Q: What does r²SCAN give for ordered CuBr0.5Cl0.5 [Cm] (remark: doubtful: it includes the strain energy of another functional's geometry)?
A: The mixing enthalpy with respect to P63mc CuCl and P63mc CuBr is 2.618 meV per atom.